Compound & Case & Theory & Remark & Integrated IR absorption intensity per cell, polarised along the surface normal [km/mol] \\
\hline
SiO$_{2}$(101) (α-cristobalite, 4.9 single silanols/nm²) & band of the rock of CH3 bonded to N (mixed with the antisymmetric deformation of CH3 bonded to N; the highest in wavenumber of 3 such; 3 modes per cell) at the reacting site after the step Zn-O-H* + Hf(NMe2)4 → Zn-O-Hf(NMe2)3* + HNMe2 (earlier: ZnMe2 binds at O-H and loses Me as CH4, then H2O replaces the grafted group's Me with OH, releasing CH4), 1.6 nm² cell & PBEsol & not checked against measurements; the product may have lower forms & 24 \\
otherwise H-covered Si(001)-2×1 & band of the umbrella of GeH3 bonded to Ge (one mode per cell) at the reacting site after the step Ge2H6(g) → Ge2H5* + H* (at the two atoms of one dimer (bare Ge and bare Ge)), 2.4 nm² cell & r2SCAN+rVV10 & not checked against measurements; the product may have lower forms & 1.9 \\